Simulation summary

[DFT-PBE] HfTiSi4 (F222), at 7.5 GPa: maximum distance from Ti to its first-shell neighbors = 2.845 angstrom, ΔV/V0 = -4.792 %
[DFT-PBEsol] TiNiGe2Si2 (C2, no. 5), under 10 GPa: maximum distance from Ti to its first-shell neighbors = 2.693 angstrom, ΔV/V0 = -6.594 %